Simulation summary

Compound, Space group, Theory, Remark, Structural energy difference relative to the P213 form [meV atom⁻¹]
NiSi, Fm-3m, MACE-MPA-0 (machine-learned potential), -, 459.3
alpha-quartz SiO2, P3221, MACE-MPA-0 (machine-learned potential), -, 5.59
FeSi, "F-43m, No. 216", revPBE, doubtful: it includes the strain energy of another functional's geometry, 1215
CsCl-type CoSi, "Pm-3m, No. 221", LDA, doubtful: it includes the strain energy of another functional's geometry, 217.1